At the r2SCAN+SOC level, holes in In2TeO6 [P321, No. 150] (remark: The holes are so heavy that they may hop rather than move in bands, which the calculation assumes) shows a maximum PF/τ at room temperature of 14 ×10¹⁰ W/(m K² s), a maximum PF/τ at 600 K of 16 ×10¹⁰ W/(m K² s) and a maximum PF/τ at 900 K of 15 ×10¹⁰ W/(m K² s).
At the r2SCAN+SOC level, conduction electrons in olivine LiMgPO4 shows a maximum PF/τ at room temperature of 3.0 ×10¹⁰ W/(m K² s), a maximum PF/τ at 600 K of 8.3 ×10¹⁰ W/(m K² s) and a maximum PF/τ at 900 K of 15 ×10¹⁰ W/(m K² s).